Simulation summary

| Compound | Functional | Remark | Base-10 logarithm of the high-pressure limiting rate constant (in s⁻¹) at 200 °C | Base-10 logarithm of the high-pressure limiting rate constant (in s⁻¹) at 300 °C | Base-10 logarithm of the high-pressure limiting rate constant (in s⁻¹) at 400 °C |
|---|---|---|---|---|---|
| gas-phase reaction Ge(OiPr)2 → GeH(OiPr) + Me2CO | transition-state theory on r²SCAN-D4//PBE0-D3(BJ) | not checked against measurements; the saddle lies below the separated products | 0.3 | 2.6 | 4.3 |
| gas-phase reaction SiH3(vinyl) → SiH2 + C2H4 | transition-state theory on r²SCAN-D4//PBE0-D3(BJ) | not checked against measurements | -14.8 | -9.8 | -6.3 |